- Sn1 Te2 Y3 (C2/c): r²SCAN+rVV10 avg. Bader vol. (Y) 17.2 Å^3, avg. Bader vol. (Sn) 42.5 Å^3, avg. Bader vol. (Te) 41.2 Å^3
- Ta5 W3 (P4/mmm): DFT (r2SCAN) avg. Bader vol. (Ta) 15.9 Å^3, avg. Bader vol. (W) 19.2 Å^3